With SCAN, we obtain for a 2D form of SnHfS3Se (remark: doubtful: it includes the strain energy of another functional's geometry) an alloy formation energy referenced to the corresponding Sn2S3Se and Hf2S3Se sheets of 56.91 meV per atom. Calculations on a 2D form of Sn3HfS6Se2 with MACE-MPA-0 (machine-learned potential) yield an alloy formation energy referenced to the corresponding Sn2S3Se and Hf2S3Se sheets of 34.35 meV per atom. Calculations on a 2D form of SnHf3S6Se2 with MACE-MPA-0 (machine-learned potential) yield an alloy formation energy referenced to the corresponding Sn2S3Se and Hf2S3Se sheets of 35.90 meV per atom.